DFT results

Cu solutes at the symmetric Σ11 (113)[1-10] tilt boundary in fcc Rh, 1.19 at/nm² of solute
functional: RPBE
remark: the same calculation in r2SCAN missed its lab check
most negative segregation energy among the sites, from the most stable site in bulk Rh (negative = attractive): -0.12 eV